{"compound": "CdHf2N", "space_group": "No. 194", "method": "r2SCAN", "ΔHf [eV/atom]": -1.04}
{"compound": "2H-tantalum(IV) sulfide", "space_group": "No. 194", "method": "optB86b-vdW", "calculated E_gap [eV]": 0.00}